hybrid DFT (HSE06) run on Cu3PS4 (I-42m), silicon-for-phosphorus substitution (Si_P), 1 in 4 (remark: doubtful: it includes the strain energy of another functional's geometry) finished: substitution energy = -0.72 eV
rMS-RPBEl run on Hg3CdSrBa (R3m) (remark: doubtful: it includes the strain energy of another functional's geometry) finished: energy of mixing from BaSrHg4 and BaSrCd4 in the F-43m structure = -12.94 meV/atom
DFT-PBEsol run on Y5GeTe4, (001) film, about 9 Å thick, with Sc for the outermost Y finished: mean distance to the nearest neighbour = 2.800 Å, height between the outermost atoms = 6.218 Å, distance from a replaced site to the nearest atom of the rest of the film = 2.597 Å
DFT (r2SCAN) run on (010) Zn4HgSeTe4 surface (Cm), 4.3 Å film finished: electron affinity = 3.27 eV
DFT (r2SCAN) run on Ru12MoW3 (Pmm2), neutral ruthenium vacancy (V_Ru) (site 2 of 8), 32-atom cell finished: density of states within about 0.4 eV of the Fermi level = 0.948 states/eV per atom
PET-MAD-S 1.6 (machine-learned potential) run on Bi4Sc5Te (I4/m) finished: elastic constant C44 = 21.03 GPa, Poisson's ratio (Hill average) = 0.273, longitudinal speed of sound in a polycrystal = 3.705 km/s, transverse speed of sound in a polycrystal = 2.070 km/s, elastic Debye temperature = 228.8 K
hybrid DFT (HSE06) run on IrRh2CoO8 (Cmmm), neutral Rh vacancy, 24-atom cell (remark: doubtful) finished: net spin moment of the cell = 5 μB
DFT (r2SCAN) run on Zr3Nb2N5 (C2/m) finished: density of states within about 0.4 eV of the Fermi level = 0.318 states/eV per atom
DD-RSH-CAM run on Ba2AuP (R-3m), neutral P vacancy, 28-atom cell (remark: doubtful) finished: net spin moment of the cell = 1 μB
DFT-PBEsol run on VGaMn3Se8 (R3m), neutral antisite gallium on the manganese sublattice (Ga_Mn), 26-atom cell, from the pure elements (remark: doubtful) finished: formation energy = 0.26 eV
PET-OMat-S (machine-learned potential) run on In5Pt (P2_1/m) finished: shear modulus (Hill average) = 10.87 GPa, Young's modulus (Hill average) = 30.10 GPa, Poisson's ratio (Hill average) = 0.385, longitudinal speed of sound in a polycrystal = 2.594 km/s, transverse speed of sound in a polycrystal = 1.121 km/s, elastic Debye temperature = 129.6 K
r²SCAN+rVV10 run on MnMgRb2F6 (Fm-3m), neutral interstitial lithium atom (Li_i), 40-atom cell (remark: doubtful: the moment doesn't fit the electron count, so bands are partly filled on this k-mesh) finished: net spin moment of the cell = 19.52 μB, largest spin moment on one atom = 4.286 μB
DFT-PBEsol run on MnFeAl2 (Cmcm) finished: bulk modulus = 169 GPa
hybrid DFT (HSE06) run on (100) Al2CoMn2B2 surface (Cmmm), 7.1 Å film finished: calculated band gap = 0.00 eV
MACE-MPA-0+D3(BJ) (machine-learned potential) run on ScSi2NbO8 (I-4), bismuth-for-silicon substitution (Bi_Si) (site 2 of 2), 1 in 4 finished: substitution energy = 5.65 eV
r²SCAN+D3(BJ) run on SnS2 (Cmc21) finished: lattice constant a = 3.658 Å, lattice constant b = 6.337 Å, lattice constant c = 11.90 Å, density = 4.402 g/cm³, mean distance to the nearest neighbour = 2.569 Å, mean distance from Sn to its 6 nearest neighbours = 2.569 Å [lab value: SnS2 (hexagonal, P-3m1): density 4.5 g/cm³]
HISS run on (11-20) Sn6Cu5Au surface (P-31m), 7.2 Å film (remark: doubtful: it includes the strain energy of another functional's geometry) finished: surface energy = 0.84 J/m2
rVV10 run on Pt3SnSe8 (P-3m1) finished: density of states within about 0.4 eV of the Fermi level = 0.249 states/eV per atom
DFT-PBEsol run on Ge5Si (P31m) finished: formation energy = 0.02 eV/atom
MGGAC run on At (Cmce) finished: calculated band gap = 1.40 eV
DFT (r2SCAN) run on RuTa2 (P-3m1), osmium-for-ruthenium substitution (Os_Ru), 1 in 12 finished: density of states within about 0.4 eV of the Fermi level = 0.423 states/eV per atom
r²SCAN+D3(BJ) run on Cu2Te (Cmcm), neutral copper vacancy (V_Cu) (11-fold site), 36-atom cell, Te-rich finished: formation energy = 0.47 eV
PET-MAD-S 1.6+D3(BJ) (machine-learned potential) run on La2H4BrCl (P2/m) finished: volume = 18.0 Å³/atom
MS0 run on (100) Zr4N5 surface (I4/m), 3.6 Å film (remark: doubtful: it includes the strain energy of another functional's geometry) finished: surface energy = 1.46 J/m2